Computed values

CsAs4O6I (space group P6/mmm) by r²SCAN with spin–orbit coupling → valence spin splitting 0.00 meV, valence spin splitting coefficient α 0.00 eV Å, conduction spin splitting 0.00 meV, conduction spin splitting coefficient α 0.00 eV Å
UHg2F6 (space group P-31m) by r²SCAN+rVV10 → site moments (U) 0.87 μB
IrSnK3Cl8 (space group Pmn21) by r²SCAN+rVV10 → nearest neighbours (Ir–Cl) 2.35 Å, nearest neighbours (Sn–Cl) 2.39 Å, nearest neighbours (K–Cl) 3.07 Å
Bi2PdFeTi2 (space group I-42d) by DFT (r2SCAN) → electron density of states mass 3.0 m_e, effective density of conduction states at 300 K 1.3e+20 per cm³, distance to the next conduction band of its spin 0.00 eV, distance to the conduction bottom of the other spin 0.02 eV, hole mass 0.97 m_e, hole density of states mass 2.5 m_e